c-C(CHC)CH(O)CHCHCH/Rh(100) by rev-vdW-DF2 (remark: this method missed its lab check) -> formation energy (gas-phase references: CH₄, H₂O, H₂) 6.77 eV
amorphous phase of Si₂N₂O, reaction Si-N + CH3OH → Si-OCH3 + H-N of one molecule with one Si-N bond, one representative bond, d(Si–N) = 1.72 Å, forming ∠Si–N–Si = 118° and 128°, attacked Si bound to 4 N, leaving N to 3 Si by rev-vdW-DF2 on r²SCAN+rVV10 geometries (remark: not checked against measurements; a learned potential made the glass) -> pre-reaction complex (PRC) formation energy from the free gas molecule and the empty glass host 2.73 eV
ZnO, complex of N at the O position and Ag at the Zn position, charge -1, spin 1/2, about C3v symmetry, nucleus: N with 3 Zn at 1.92 Å and 1 Ag at 2.14 Å, part of the defect and with the most spin by r²SCAN on HSE06 geometries -> ¹⁴N NQCC 4.06 MHz, integrated spin magnetization in the atom's Voronoi volume 0.536 electrons
gallium zinc oxide (amorphous, 2 Ga per 1 Zn), O atom (of those within 4 Å) whose 1s level changes most at an O vacancy holding one H (charge -1; with two electrons trapped on metals) by r²SCAN ΔSCF (remark: not checked against measurements; a learned potential made the glass; without the cell's charged background, about 0.2 eV higher per unit of positive charge; some sites may ionize in a larger cell; some sites include a lasting rearrangement of the glass) -> mean core-level binding-energy shift ΔE_B of O 1s (4 sites bonded to 1 Ga and 2 Zn, zero at the O average of the defect-free film) -0.86 eV
amorphous In-Ga-Zn oxide (In:Ga:Zn = 2:1:3), Ga atom (bonded to 4 O; 2.96 Å from the defect) at an O vacancy holding one H (charge -1; as H on metal; the missing O was bonded to 1 In and 3 Zn; nearest metals In at 1.6 Å, Zn at 2.0 Å, Zn at 2.0 Å, Zn at 2.2 Å and Zn at 3.1 Å) by r2SCAN (remark: not checked against measurements; a learned potential made the glass; it may ionize in a larger cell; metals trap two of the electrons, and in HSE06 such forms are almost never as stable as charge +1; without the cell's charged background, about 0.2 eV higher per unit of positive charge; with the core hole its sign may differ) -> Ga 1s binding energy shift in the initial-state approximation, relative to the Ga mean in the pristine film -0.21 eV, initial-state chemical shift of the Ga 1s XPS binding energy from the same atom's defect-free value -0.07 eV
indium gallium oxide (amorphous, 1 In per 2 Ga), Ga atom (bonded to 5 O; 2.39 Å from the defect) at an O vacancy holding two H (charge +2; as one H on metal and a hydroxyl; the missing O was bonded to 2 In and 1 Ga; nearest metals Ga at 1.9 Å, In at 2.7 Å, Ga at 3.0 Å, Ga at 3.2 Å and In at 3.4 Å) by r2SCAN (remark: not checked against measurements; a learned potential made the glass; without the cell's charged background, about 0.2 eV higher per unit of positive charge; with the core hole its sign may differ) -> Ga 1s binding energy shift in the initial-state approximation, relative to the Ga mean in the pristine film 0.32 eV, initial-state chemical shift of the Ga 1s XPS binding energy from the same atom's defect-free value 0.77 eV
interstitial H atom near the interface of an Al₂O₃ layer on Ge(001), 2.2 Å into the Ge from interface 2, the lower (001) face of Ge against Al2O3, bonded to 1 O at charge +1, bonded to 1 Ge at charge -1 by TASK (remark: one site in one model; shallow levels aren't counted; its depth differs with its charge) -> q for all E_F within the Ge band gap 1 e
the gas-phase abstraction RhH(CO)4 + NH2 → Rh(CO)4 + NH3 by transition-state theory with Eckart tunneling on PW6B95-D3(BJ)//ωB97X-D3(BJ) (remark: not checked against measurements; overstated, as the saddle lies below the reactants) -> log10 k at 100 °C (high-pressure limit, k in cm³ molecule⁻¹ s⁻¹) -12.1, log10 k at 200 °C (high-pressure limit, k in cm³ molecule⁻¹ s⁻¹) -12.2, log10 k at 300 °C (high-pressure limit, k in cm³ molecule⁻¹ s⁻¹) -12.2, log10 k at 400 °C (high-pressure limit, k in cm³ molecule⁻¹ s⁻¹) -12.2
α-quartz SiO2(0001) with 9.7 geminal silanols per nm², etch step (*O)2SiF(OH) + HF(g) + H2O(g) → (*O)2SiF2 + H2O(g) + H2O(g) (HF replacing OH, with H2O as the proton's relay), 1.44 nm² cell by HSE06-D3(BJ)//r²SCAN+rVV10 (remark: r2SCAN+rVV10 missed its lab check on barriers) -> activation energy E_a with respect to the adsorbed reactant state 1.01 eV, barrier height relative to the separated reactants -0.02 eV, reverse activation energy relative to the adsorbed products 0.92 eV, effective activation energy E_a,eff (largest rise from any state to any subsequent state, desorption included) 1.16 eV
interstitial W in a-C:H (36 at.% H), charge: 0, configurational average over supercells by HSE06 on r²SCAN geometries (remark: not checked against measurements; the glass is a bond-switching model; an electronic state is unsure; a lower path may be missing; the glass settles at the lowest site, which raises the barrier) -> activation barrier for moving 10 Å from the ground-state site 4.82 eV
indium gallium oxide (amorphous, 2 In per 1 Ga), Ga atom (bonded to 4 O at 1.84 to 1.90 Å), melt-quench model no. 6, without defects by HSE06 on r²SCAN geometries (remark: such values missed their lab check; a learned potential made the glass) -> ⁷¹Ga quadrupolar coupling constant C_Q 22.6 MHz
MgZn₃Se₄ in #215, Ta at the Mg position, alloy with ordered site occupancies by HSE06 -> free-to-bound emission linewidth at 300 K (electron capture in charge state +2) 0.31 eV
gallium zinc oxide (amorphous, 1 Ga per 1 Zn), O atom (bonded to 2 Ga and 2 Zn; 3.32 Å from the defect) at an O vacancy holding two H (charge +2; as one H on metal and a hydroxyl; the missing O was bonded to 2 Ga and 1 Zn; nearest metals Ga at 1.5 Å, Zn at 2.4 Å, Ga at 2.5 Å, Zn at 3.1 Å and Zn at 3.3 Å) by r2SCAN (remark: not checked against measurements; a learned potential made the glass; without the cell's charged background, about 0.2 eV higher per unit of positive charge; with the core hole its sign may differ) -> O 1s binding energy shift in the initial-state approximation, relative to the O mean in the pristine film -0.56 eV, initial-state chemical shift of the O 1s XPS binding energy from the same atom's defect-free value -0.36 eV
theta-Al2O3 in C2/m, Hf on Al's site next to Mg on Al's site, charge +1, spin 1/2, on the Al site with 6 O at a mean 1.93 Å and the Al site with 6 O at a mean 1.93 Å, about C1 symmetry, nucleus: Al with 6 O at 1.87 to 1.96 Å, 1.96 Å from the atom with the most spin by PBEsol on HSE06 geometries (remark: HSE06, which gave the structure, may spread the hole too far) -> ²⁷Al quadrupolar coupling constant 2.47 MHz, integrated spin magnetization in the atom's Voronoi volume -0.004 electrons
F⁻-induced Si–Si bond scission in the silicon model cluster SiH(SiH₃)₂–SiH₃ in water, explicit solvation by 2 further H2O, 1 mol dm⁻³ etchant, direct mechanism involving no adduct, as an alternative to the lowest route found by r²SCAN-D4/SMD//B3LYP-D4 (remark: this method missed its lab check; rough, as a constrained structure stands in for a saddle) -> Gibbs free energy barrier at 25 °C (largest rise from the reactants or any preceding minimum) 106.5 kJ/mol
fourth TS on the aqueous pathway for OH⁻-induced Si–N bond cleavage in the SiF₃–NHSiH₃ cluster representing silicon nitride, 4 further explicit waters, etchant at 1 mol/L, associative path; at this point: Si-N breaks by B3LYP-D4/C-PCM -> distance between the central Si and the leaving N 2.315 Å, modulus of the imaginary frequency ω_i 173 1/cm
the reaction Ti(cyclo[CCHCHCHCH])* → Ti* + cyclo[CCHCHCHCH]* on N/Ti-terminated TiN(100) by optB88-vdW//rev-vdW-DF2 (remark: the same calculation in rev-vdW-DF2 missed its lab check) -> barrier height from the adsorbed reactant to the transition state 2.87 eV
RC for the gas-phase protolysis Al(N(CH₃)₂)3 + N₂H₄ → Al(N(CH₃)₂)2(NH₂NH) + HN(CH₃)₂, multiplicity = 1 by ωB97M-V//ωB97X-D3(BJ) (remark: not checked against measurements) -> enthalpy at 298 K with respect to the infinitely separated reactants -95.4 kJ/mol
stack of 6 WS₂ monolayers in AbA BcB AbA CaC AbA BcB order, site order: bottom to top, uppercase = anion by rev-vdW-DF2 (remark: not checked against measurements) -> site-averaged electrostatic potential difference φ_2 − φ_1 (layers indexed bottom to top) -51.4 mV, site-averaged electrostatic potential difference φ_3 − φ_2 (layers indexed bottom to top) 60.3 mV, site-averaged electrostatic potential difference φ_4 − φ_3 (layers indexed bottom to top) 60.7 mV, site-averaged electrostatic potential difference φ_5 − φ_4 (layers indexed bottom to top) -60.8 mV, site-averaged electrostatic potential difference φ_6 − φ_5 (layers indexed bottom to top) -68.8 mV
HfZrO₄ in #7, complex of Y at the Hf position and Al at the Zr position, polar orthorhombic phase, Hf and Zr in alternate (001) planes, charge -1, spin 1/2, about C1 symmetry, nucleus: Hf with 7 O at 2.01 to 2.29 Å, 3.22 Å from the atom with the most spin by HSE06 (remark: this charge is never the stable one; the isotropic part lacks core polarization) -> ¹⁷⁷Hf HFC principal value A_ii (lowest in magnitude) -2.17 MHz, principal component of A(¹⁷⁷Hf) with the second-largest magnitude -2.28 MHz, largest-magnitude principal value of the ¹⁷⁷Hf hyperfine tensor -2.31 MHz
gas-phase ion-pair formation e⁻ + As(NH2)(NHtBu)2 → As(NHtBu)2⁺ + NH2⁻ + e⁻ by ωB97M-V//ωB97X-D3(BJ) (remark: not checked against measurements) -> reaction threshold energy from thermochemistry at 0 K 7.85 eV
bare tetragonal SrTiO3(001), SrO-ended, ordered monolayer of the thiol C10H5F17S (R-SH → RS* + H*, R = 1H,1H,2H,2H-perfluorodecyl, H* on a surface anion) by rev-vdW-DF2 (remark: this kind of calculation missed its lab check) -> optimal packing density among 1.65, 2.2 and 3.3 (lowest energy per molecule) 1.65 molecules/nm²
diamond cubic Si in Fd-3m, Au on Si's site next to S on Si's site, net spin 2 μB at charge +1 and 1 μB at charge 0 by HISS (remark: the spin is unsure; such values missed their lab check) -> free-to-bound emission linewidth at 0 K (electron capture in charge state +1) 0.11 eV, PL band width W(0 K) for hole capture by the 0 state 0.13 eV
surface reaction TiF₄* + SiI₃* → TiF₃* + SiFI₃* on an Si-terminated (021) slab of C49-TiSi₂ (axes a < c < b) by harmonic transition-state theory on r²SCAN+rVV10//rev-vdW-DF2 (remark: the same calculation in rev-vdW-DF2 missed its lab check on barriers; the surface itself rearranges; an adsorbate has partly split; further bonds break past the saddle) -> log10 of the forward reaction rate per site in s⁻¹ at unit coverages and 200 °C 7.2, log10 of the forward reaction rate per site in s⁻¹ at unit coverages and 300 °C 8.2, log10 of the forward reaction rate per site in s⁻¹ at unit coverages and 400 °C 8.8